First-principles data

Al2Mn3Re (space group Amm2)
functional: DFT-PBEsol
remark: doubtful: it relaxed to a cell whose proportions differ from the given one's by over 8%
bulk elastic modulus: 235 GPa

In2N4ScY (space group C2/m), germanium at the indium position (site 2 of 2), with 25% germanium
functional: MS1
calculated largest energy gap near the Fermi level: 1.417 eV
calculated E_LUMO − E_HOMO: 0.000 eV

(100)-oriented Au2SnSrZn surface (space group I-4m2), 11.0 Å thin film
functional: HISS
vacuum work function: 3.93 eV

ordered In0.125Ga0.875Te0.25Se0.75 (space group P1), neutral gallium vacancy (site 1 of 7), 32-atom host supercell
functional: HSE06+D3(BJ)
calculated largest energy gap near the Fermi level: 0.734 eV
calculated E_LUMO − E_HOMO: 0.000 eV

Co8Ni2Pt (space group C2/m)
functional: MACE-MPA-0 (machine-learned potential)
arithmetic mean of the Voigt and Reuss shear moduli: 112.0 GPa
Hill Young's modulus E_H: 286.4 GPa
highest Γ-point phonon frequency of the simulation cell: 234.2 cm-1
Poisson's ratio ν_H in the Hill approximation: 0.279
longitudinal sound velocity v_l (polycrystalline): 5.949 km s⁻¹
transverse sound velocity v_t of the polycrystalline aggregate: 3.294 km s⁻¹

CdCs2F6Ni (space group Fm-3m)
functional: DFT (r2SCAN)
remark: not the ground state
maximum local spin moment: 1.775 μB

rhombohedral KNbO3 (space group R3m)
functional: MS2
calculated largest energy gap near the Fermi level: 2.558 eV
calculated E_LUMO − E_HOMO: 2.558 eV

Al5W (space group P6_322), iridium at the aluminum position (site 3 of 3), on 1 of 30 sublattice sites
functional: DFT-PBEsol
substitutional energy: -0.70 eV